Simulation summary

When the nitrogen-boron pair (N_i–B_Ga) in wurtzite gallium nitride (charge +1, spin 1, about Cs symmetry, nucleus: Ga with 4 N at 1.89 to 2.12 Å, 2.12 Å from the atom with the most spin) is calculated with hybrid DFT (HSE06) (remark: the isotropic part lacks core polarization), the ⁶⁹Ga A-tensor eigenvalue of least magnitude is -0.89 MHz, the ⁶⁹Ga principal hyperfine coupling constant (second largest in magnitude) is -1.31 MHz and the largest-magnitude principal value of the ⁶⁹Ga hyperfine tensor is 9.09 MHz.